Simulation summary

crystal; symmetry; theory; remark; piezoelectric strain coefficient (d14) [pC/N]; piezoelectric strain coefficient (d15) [pC/N]; piezoelectric strain coefficient (d31) [pC/N]; piezoelectric strain coefficient (d33) [pC/N]
Sr4SnS5; I4; r2SCAN+rVV10 and r2SCAN; signs depend on the cell's orientation; 5.9; -4.9; -0.1; -1.5